| compound | theory | remark | reaction energy with each species adsorbed separately [eV] |
|---|---|---|---|
| reaction Ta(N(CH3)2)3N* → Ta(N(CH3)2)2N* + N(CH3)2* on N-terminated ε-TaN(10-11) | RPBE//rev-vdW-DF2 | this method puts whole depositions too far uphill | -1.08 |